DFT results

crystal & case & functional & remark & result \\
\hline
In diffusion along the Cu(111)/Ti-terminated TiN(111) coincidence interface & 4:3 supercell match, relative rotation 30°, with the strain (-2.4% and -2.4%) applied to TiN & DFT (r2SCAN) & this method missed its lab check; an idealized interface; may depend on the cell's width & energy change on segregation from the lowest-energy site in bulk Cu (negative if energetically favourable) -0.15 eV \\
Bi diffusion along the Cu(111)/N-terminated WC-type TaN(0001) coincidence interface & 4:3 supercell match, relative rotation 30°, with the strain (-0.6% and -0.6%) applied to TaN & DFT (r2SCAN) & this method missed its lab check; an idealized interface & energy change on segregation from the lowest-energy site in bulk Cu (negative if energetically favourable) -0.11 eV \\
Mn at the Σ3(112)[1$\bar{1}$0] symmetric tilt GB in fcc Cu & GB solute coverage = 1.6 atoms nm⁻² & RPBE & the same calculation in r2SCAN missed its lab check & E$_{seg}$ at the most stable site (reference: most stable site in bulk Cu, negative = bound) -0.09 eV \\